First-principles data

* Co5 Fe3 Ga1 Ni1 Si2 (Pmn2₁, orthorhombic): r2SCAN net moment 1.44 μB per atom
* Ba5 F12 Rb2 (R3̄m, rhombohedral): r²SCAN+rVV10 net moment 0.00 μB per atom
* Mo3 Sb1 Se5 (Cm, monoclinic): r²SCAN+rVV10 net moment 0.00 μB per atom
* Ag1 Mn1 O16 Sn6 (Pmmm, orthorhombic): r2SCAN (remark: the magnetic order is undecided) net moment 0.13 μB per atom
* Li2TaO3 (Immm): r2SCAN net moment 0.00 μB per atom
* Ni2 Pt3 (P1̄, triclinic): r2SCAN net moment 0.00 μB per atom
* Co7 Mo8 O48 Pd1 Sr16 (P1̄, triclinic): r²SCAN+U net moment 0.29 μB per atom
* WO3 (Cc): r²SCAN+U net moment 0.00 μB per atom